the first transition state in the aqueous cleavage of the Zr-O bond of Zr(OH)3-OZr(OH)3 (a cluster model of ZrO2) by Cl⁻, 3 further explicit waters, etchant at 1 mol/L, a path on which the metal first binds the new group; at this point: Zr-Cl forms by ωB97M-V/SMD//B3LYP-D4 -> Zr-O Wiberg bond order (bond to the leaving group) 0.40, intrinsic atomic orbital partial charge on the central zirconium atom 1.76 e, IAO atomic charge on the departing O atom -0.85 e, WBI(Zr–Cl, forming) 0.11
bare ruthenium(0001), (cyclopentadienyl)tris(dimethylamido)hafnium adsorbed on a full inhibitor layer of pivalic acid (bound by tBuCOOH → C5H9O2* + ½ H2; 3.8 per nm²), simulation cell cross-section 1.57 nm² by rev-vdW-DF2//r2SCAN+rVV10 (remark: not checked against measurements) -> molecular adsorption energy, E(surface + molecule) − E(surface) − E(molecule) -0.55 eV
aqueous species Ru(HO<sub>2</sub>)<sub>2</sub>(H<sub>2</sub>O)<sub>4</sub>⁺, octahedral, doublet, ligand bound by 2 O, protonated at O ×2; ligand, in any protonation state: peroxide by B3LYP-D4/C-PCM with no outer waters -> Ru-O(ligand) coordination bond length 1.914 angstrom, r<sub>min</sub>(Ru–O<sub>water</sub>) 2.117 angstrom, maximum Ru–O distance to coordinated water 2.155 angstrom
low-density a-InGaZnO<sub>4</sub> (5.53 g/cm³) with interstitial H, structure 6, 168 atoms per cell by DD-PBE0 (remark: a learned potential made the glass; not checked against measurements) -> depth of the (+1/-1) level below the conduction band edge with each charge state at its most stable site and only the hydride counted at -1 -0.26 eV, +1/-1 transition level depth below the conduction band edge, from the global-minimum site of each charge state 0.11 eV
amorphous In-Ga-Zn oxide (In:Ga:Zn = 1:2:1), Ga atom (bonded to 5 O; 2.79 Å from the defect) at an O vacancy holding one H (charge -1; as H on metal; the missing O was bonded to 1 Ga and 3 Zn; nearest metals Zn at 1.7 Å, Zn at 1.8 Å, Zn at 2.3 Å, Ga at 2.8 Å and In at 3.5 Å) by r2SCAN (remark: such values missed their lab check; a learned potential made the glass; metals trap two of the electrons, and in HSE06 such forms are almost never as stable as charge +1) -> ⁷¹Ga quadrupole coupling C_Q (eQV_zz/h) -24.8 MHz, electric field gradient asymmetry parameter 0.69
gaseous indium triiodide (InI3), I atom (bonded to In; one of 3 alike), molecule in isolation by r2SCAN+rVV10 -> interatomic distance between bonded I and In atoms 2.64 angstrom
Si3≡Si• dangling bond near the HfO<sub>2</sub>/Si(001) interface, 0.7 Å into the Si from interface 2, the lower (001) face of Si against HfO2, total charge +1, reaction: Si-H → bare Si + H in a nearby bond by r2SCAN (remark: one path at one site in one model; the atom ends bonded to another, not bare; the products have a lower arrangement; a carrier stays in the bands, so the reacting atoms have another charge; only H's modes are counted; the same calculation in HSE06 missed its lab check) -> zero-point energy correction to the forward activation energy, with hydrogen -0.041 eV, zero-point vibrational energy (ZPVE) correction to the forward barrier height, deuterium case -0.029 eV, ZPE correction to the reverse activation energy (H) -0.064 eV, zero-point energy correction to the reverse barrier for deuterium -0.045 eV, ΔE<sub>ZPE</sub> (reaction, H) 0.023 eV, ZPE correction to the reaction energy (D) 0.017 eV
Mo adatom on a pseudomorphic monolayer of Ta on Mo(110) by transition-state theory on PBEsol with r2SCAN+rVV10's prefactor (remark: not checked against measurements; the added element's arrangement is assumed) -> site-to-site jump frequency per path along the easiest direction at 25 °C 8800 s⁻¹, site-to-site jump frequency per path along the easiest direction at 100 °C 430000 s⁻¹, site-to-site jump frequency per path along the easiest direction at 250 °C 3.7e+07 s⁻¹, site-to-site jump frequency per path along the easiest direction at 400 °C 4.3e+08 s⁻¹
clean (110) surface of tungsten, C atom (bonded to H, 2 C and Ru; C-C 1.41 to 1.43 Å, C-Ru 2.32 Å; one of 2 alike) of intact adsorbed Ru(EtCp)2, adsorbed at an areal density of 0.88/nm² by r2SCAN+rVV10 (remark: partly dissociated, with a bond stretched by over 18%) -> interatomic distance between bonded C and H atoms 1.08 angstrom, height z (z = 0 at the top heavy atom of the adsorbate-free surface) 3.9 angstrom
4H-CSi (P6<sub>3</sub>mc), nearest-neighbor V<sub>C</sub>–Cl<sub>C</sub> pair, 4H polytype, charge +2, spin 1/2, on the quasi-cubic site of C and the quasi-cubic site of C, about C1 symmetry, nucleus: Si with 4 C at 1.88 to 1.89 Å, 6.25 Å from the atom with the most spin by r2SCAN on HSE06 geometries (remark: the isotropic part lacks core polarization) -> ²⁹Si a<sub>iso</sub> -17.1 MHz, ²⁹Si dipolar hyperfine coupling T (A∥ = a<sub>iso</sub> + 2T) -2.50 MHz
TiAl3 (I4/mmm), Na migration by the vacancy mechanism, on Al's site, paired with a vacancy of Al by RPBE on r2SCAN geometries (remark: not checked against measurements; an upper bound; activation energies built on it missed their lab check) -> in-plane migration barrier, (001) plane 0.96 eV, upper-bound activation energy for migration in three dimensions 1.39 eV, peak energy of the highest impurity–vacancy exchange step, measured from the most strongly bound impurity–vacancy pair 0.17 eV
amorphous HfO<sub>2</sub> sandwiched between TiN(001) electrodes, mean line of the regular O atoms 3 to 5.5 Å from the metal in the amorphous HfO2 in a stack by PBEsol ΔSCF on r2SCAN geometries (remark: one small model of the interface; the stack has a lower, rebuilt form; the oxide's binding energies are probably too high) -> O 1s core-level binding energy referenced to E<sub>F</sub> and calibrated against one experimental peak 531.34 eV
surface-bound AlH<sub>3</sub> on aluminum-terminated RuAl(100) by RPBE//rev-vdW-DF2 (remark: the same calculation in rev-vdW-DF2 missed its lab check) -> E<sub>ads</sub> (negative if bound) -2.03 eV, formation energy relative to Al(s) and H<sub>2</sub>(g) -0.73 eV
monoclinic HfO2 (P21/c), Ti on Hf's site, charge -2, spin 1, about C1 symmetry, nucleus: Hf with 7 O at 2.04 to 2.28 Å, 3.38 Å from the atom with the most spin by HSE06 (remark: hardly checked against measurements for such a metal; the isotropic part lacks core polarization) -> Hf-177 isotropic HFCC 2.58 MHz, dipolar ¹⁷⁷Hf hyperfine coupling constant T (A∥ = a<sub>iso</sub> + 2T) -0.08 MHz
SiFI3* → SiFI2* + I* reaction on NiSi(111) by non-spin-polarized r2SCAN+rVV10//rev-vdW-DF2 (remark: the same calculation in rev-vdW-DF2 missed its lab check; these minima needn't be the lowest) -> activation barrier of the forward step, referenced to the local minimum just before the saddle point 0.146 eV, reverse activation energy relative to the adjacent product-side local minimum 1.733 eV
otherwise bare Si(001)-2×1 with a single-atomic-layer Ge termination, reaction BH* → B* + H* (decomposition of an adsorbed fragment; the group's H moves to a surface Ge atom that is two bonds from its site) bridging the two atoms of one dimer (Ge and Ge), periodic surface cell, 2.36 nm² by r2SCAN+rVV10 (remark: other bonds change too) -> H-Ge bond length of the newly formed bond in the product 1.54 angstrom
an O vacancy holding two H in amorphous In-Ga oxide (In:Ga = 3:1), mean over sites by HISS (remark: a learned potential made the glass; not checked against measurements; in r2SCAN it would probably ionise first at some sites; a larger cell would probably lower r2SCAN's barrier at most sites) -> smallest single-jump barrier from two H on metal atoms to one on a metal and one in an OH group in the 0 charge state 1.40 eV
a-TiO<sub>2</sub> (4.1 OH/nm²), RuO4 adsorbed, simulation cell cross-section 1.46 nm² by r2SCAN+rVV10 (remark: one patch of a glass that a learned potential made) -> shortest distance from the molecule's O to the surface's Ti 2.46 angstrom, net Bader charge of the adsorbed molecule -0.05 e
reaction [Cu(H<sub>2</sub>O)<sub>4</sub>]⁺ + N<sub>2</sub>H<sub>4</sub> ⇌ [Cu(N<sub>2</sub>H<sub>4</sub>)(H<sub>2</sub>O)<sub>2</sub>]⁺ + 2 H<sub>2</sub>O in water, ligand, in any protonation state: hydrazine by ωB97M-V/SMD//B3LYP-D4 with no outer waters (remark: this method missed its lab check; the method's mean absolute error on like measurements is 8.1 log units) -> lg K for complex formation at 25 °C 6.7, ΔG° of reaction at 25 °C -38.3 kJ/mol
porous OSG (SiCOH) network of composition Si<sub>27</sub>C<sub>18</sub>O<sub>45</sub>H<sub>54</sub> with three Si atoms for every two methyl groups, one H2 molecule, single-cell bottleneck, center-to-nearest-atom distance 2.77 Å in the pristine glass, closest gas–glass approach 2.72 Å between H and H by r2SCAN+rVV10 (remark: not checked against measurements; the glass is a bond-switching model; the top is approximate, as no saddle converged) -> E<sub>TS</sub> − E<sub>gas</sub> for permeation (TS: highest point of the easiest path through the glass, gas: free-gas reference state) -0.04 eV, energy barrier for diffusion along the easiest path through the glass (highest point minus lowest-energy site) 0.04 eV, ΔZPE (permeation barrier) 0.03 eV
rhombohedral YOF (R-3m), Ga on Y's site, with the pure elements as reservoirs by HSE06 (remark: a hybrid suits this metal reservoir poorly; not checked against measurements) -> energy of defect formation with the Fermi level at the gap centre 5.72 eV, equilibrium charge state for a mid-gap Fermi level 0.00 e, defect formation energy at the valence band maximum (q = 0) 5.72 eV, defect formation energy at the valence band maximum (q = -2) 15.77 eV
Pca2₁ HfO<sub>2</sub> with 6.25% Si on the cation sites, coherently strained (111) film, +1% biaxial, disorder represented by one Hf<sub>30</sub>Si<sub>2</sub>O<sub>64</sub> quasirandom cell, single ferroelectric domain, 1-axis long, 3-axis parallel to the fluorite-referenced polarization by PBEsol (remark: not checked against measurements) -> piezoelectric modulus e<sub>33</sub> -2.15 C/m2, piezoelectric modulus e<sub>31</sub> -2.97 C/m2, piezoelectric modulus e<sub>32</sub> -1.69 C/m2, piezoelectric modulus e<sub>15</sub> -0.73 C/m2, piezoelectric modulus e<sub>24</sub> 0.92 C/m2
the reaction CF2O* → CFO* + F* on Ir(111) by harmonic transition-state theory on optB88-vdW//rev-vdW-DF2 (remark: the same calculation in rev-vdW-DF2 missed its lab check on barriers) -> 200 °C forward rate constant, log10(k/s⁻¹) 12.0, 300 °C forward rate constant, log10(k/s⁻¹) 12.1, 400 °C forward rate constant, log10(k/s⁻¹) 12.2, log₁₀(k_−1/s⁻¹), reverse step, per site with θ = 1 for each reacting adsorbate, T = 300 °C 5.8, common logarithm of the reaction probability per molecule striking the surface from the gas at 300 °C -1.3
Sr/Zr co-substituted wurtzite AlN with cation-site fractions of 12.5% Sr and 12.5% Zr, zero stress, one Al<sub>36</sub>Sr<sub>6</sub>Zr<sub>6</sub>N<sub>48</sub> special quasirandom structure (SQS) by LDA -> static dielectric constant in the c-plane, strain-clamped 10.85, low-frequency dielectric constant for E ∥ c, clamped cell 12.79
Co at the Σ11 (113)[1-10] symmetric tilt grain boundary in fcc Rh, substituting for Rh, 8.35 solute atoms per nm² by LDA -> magnetic moment of the Co solute 1.60 μ_B
(CH3)3CNH adsorbed on N-terminated ε-TaN(10-11) by r2SCAN+rVV10//rev-vdW-DF2 (remark: the same calculation in rev-vdW-DF2 missed its lab check) -> energy of formation from CH<sub>4</sub>(g), NH<sub>3</sub>(g) and H<sub>2</sub>(g) 0.66 eV
amorphous phase of In-Ga-Zn-O with 2:1:2 cation stoichiometry, O atom (bonded to 2 In and 2 Zn; 2.27 Å from the defect) at an O vacancy holding two H (charge +2; as one H on metal and a hydroxyl; the missing O was bonded to 3 In and 1 Ga; nearest metals Ga at 1.8 Å, In at 2.3 Å, In at 2.5 Å, In at 2.5 Å and Ga at 3.6 Å) by HSE06 on r2SCAN geometries (remark: such values missed their lab check; a learned potential made the glass) -> C_Q (e²qQ/h) of ¹⁷O -2.92 MHz
β-Si<sub>3</sub>N<sub>4</sub>(0001) surface terminated with 6.0 OH nm⁻² and 6.0 NH nm⁻², reaction O-[C3H9Si]* + MoCl5 → O-MoCl4* + [C3H9Si]Cl at a full inhibitor layer of (dimethylamino)trimethylsilane (bound by SiMe3(NMe2) + H* → SiC3H9* + C2H7N; 2.0 per nm²), simulation cell cross-section 1.50 nm² by HSE06-D3(BJ)//r2SCAN+rVV10 (remark: not checked against measurements; the separated products may be too high; the slab has a lower form) -> ΔE<sub>rxn</sub> (separated reactants → separated products) 0.18 eV
amorphous Ta2O5 with 4.7 OH per nm², reaction C5H13O3Si* + H2O → C5H14O3Si + OH* at a full inhibitor layer of trimethoxy(propyl)silane (bound by Si(nPr)(OMe)3 + H* → SiC5H13O2* + CH4O; 1.6 per nm²), 1.27 nm² cell by r2SCAN+rVV10 (remark: one patch of a glass that a learned potential made; the slab has a lower form) -> length of the new O-Ta bond in the product 1.93 angstrom
Cr–Kr pair (neutral atoms, isolated), most stable electronic state found, E = 0 for the dissociated atoms by scalar-relativistic MP2 (remark: not checked against measurements) -> interatomic potential energy U(r) at r = 0.9 Å 191.1 eV, interatomic potential energy U(r) at r = 1 Å 121.3 eV, interatomic potential energy U(r) at r = 1.1 Å 80.84 eV, interatomic potential energy U(r) at r = 1.2 Å 53.22 eV, interatomic potential energy U(r) at r = 1.3 Å 35.56 eV, interatomic potential energy U(r) at r = 1.4 Å 24.04 eV
Ca–Ag pair (neutral atoms, isolated), lowest state found, impact parameter b = 0, vs. E<sub>cm</sub> by scalar-relativistic ωB97M-V (remark: not checked against measurements) -> minimum internuclear distance at a collision energy of 1000 eV 0.592 angstrom, minimum internuclear distance at a collision energy of 3000 eV 0.4032 angstrom
near-interface Ga dangling bond with three N back-bonds at SiO<sub>2</sub> on both polar faces of GaN, 0.7 Å into the GaN from interface 1, the Ga face, (0001), of GaN against SiO2, total charge 0, reaction: among the atoms of Ga• + HCl, a step that breaks O-H and forms Ga-Cl by r2SCAN+rVV10 (remark: one path at one site in one model; a more direct path may be much lower; a doubtful saddle; no saddle lies above both ends; the products have a lower arrangement; not checked against measurements) -> barrier height for the reverse reaction 0.00 eV